Q: What does revPBE give for HfNb3O8 (Cm) (remark: doubtful)?
A: The D(E) averaged from about 0.4 eV below to about 0.4 eV above E_F is 0.392 states/eV per atom.

Q: What does PBE give for Mg2Pt2TlHgSi2 (P3m1) (+2.4% biaxial strain in the (0001) plane, other dimensions held)?
A: The D(E) averaged from about 0.4 eV below to about 0.4 eV above E_F is 0.304 states/eV per atom and the mean in-plane stress σ_∥ (positive = tensile) is 3.709 GPa.